[DFT (PBEsol)] HfInSe2 (space group #160): E_f = -0.9 eV per atom
[HSE06 hybrid DFT] Ni5GeAs2 (space group #71), (001) surface, d_slab = 16.8 Å: calculated band gap E_g = 0.0 eV
[DFT-LDA] ordered MoS0.25Se0.5Te1.25 (space group #156), neutral F_i, supercell size: 36 atoms (remark: doubtful): net spin magnetic moment per cell = 0.071 μ_B, largest local spin magnetic moment μ_spin = 0.015 μ_B
[HSE06 hybrid DFT] BaPd3Ga2 (space group P6/mmm), Au substituting for Pd, 1 in 18: energy of substitution = 1.0 eV